Calculated properties

Q: What does SevenNet-0 (machine-learned potential) give for BaCuZnGa in R3m?
A: The E_f is -0.3 eV per atom.

Task: estimate the LDA result for orthorhombic K₄Br₂IClF₄ in No. 38.
Answer: E_f -2.2 eV per atom

Q: What does PET-MAD-S 1.6 (machine-learned potential) give for tetragonal Rb₂MgCdAs₂ in No. 115?
A: The E_f is -0.7 eV per atom.

Q: What does rVV10 give for monoclinic Pb₂CdO₂ICl in No. 8?
A: The E_f is -1.3 eV per atom.

Q: What does r2SCAN-L give for VTaP2 in P-3m1?
A: The E_f is -0.8 eV per atom.

Task: estimate the LAK result for GaAlNSb in P-4m2 (remark: doubtful: it includes the strain energy of another functional's geometry).
Answer: E_f -0.1 eV per atom

Q: What does HSE06 give for cubic ScFe in No. 221?
A: The E_f is 0.1 eV per atom.

Task: estimate the LDA result for cubic Au₃TaSe₄ in No. 215.
Answer: E_f -0.3 eV per atom

Q: What does PET-OMat-S (machine-learned potential) give for orthorhombic InCl in No. 63 (remark: doubtful: it includes the strain energy of another functional's geometry)?
A: The E_f is -1.0 eV per atom.
In experiments on InCl (P213), the formation enthalpy is -186 kJ/mol (298 K).

Task: estimate the SCAN+rVV10 result for monoclinic LuInNb₂O₈ in No. 8 (remark: doubtful: it includes the strain energy of another functional's geometry).
Answer: E_f -3.0 eV per atom

Q: What does LDA give for tetragonal ScHfTaO₆ in No. 102 (remark: doubtful: it includes the strain energy of another functional's geometry)?
A: The E_f is -3.7 eV per atom.

Task: estimate the r²SCAN result for Zn3SnSeTe3 in P4/mmm.
Answer: E_f -0.3 eV per atom

Task: estimate the SCAN result for AlB7P8 in P3m1 (remark: doubtful: it includes the strain energy of another functional's geometry).
Answer: E_f -0.4 eV per atom

Q: What does r²SCAN give for cubic BeTe in No. 225?
A: The E_f is 0.1 eV per atom.

Q: What does r2SCAN+rVV10 give for orthorhombic NiAgC₄N₄ in No. 63?
A: The E_f is 0.5 eV per atom.

Q: What does LDA give for hexagonal TiNbGeC in No. 186?
A: The E_f is -0.8 eV per atom.

Task: estimate the WC result for tetragonal KSrTi₂O₆ in No. 123.
Answer: E_f -3.0 eV per atom

Task: estimate the N12 result for BaRuAs2 in R-3m.
Answer: E_f -0.6 eV per atom

Task: estimate the MACE-MPA-0 (machine-learned potential) result for tetragonal Zr₄Ag in No. 139.
Answer: E_f 0.0 eV per atom

Task: estimate the PBEsol result for RbNaCdSe2 in I-4m2.
Answer: E_f -0.9 eV per atom

Q: What does RPA@r2SCAN give for cubic ZrAuAl in No. 216?
A: The E_f is -0.6 eV per atom.

Task: estimate the SCAN result for PtAuZn in I4mm.
Answer: E_f -0.3 eV per atom

Q: What does WC give for tetragonal MgHgSn₂P₄ in No. 82 (remark: doubtful: it includes the strain energy of another functional's geometry)?
A: The E_f is -0.2 eV per atom.

Task: estimate the r²SCAN result for trigonal BaZnOTe in No. 156.
Answer: E_f -1.8 eV per atom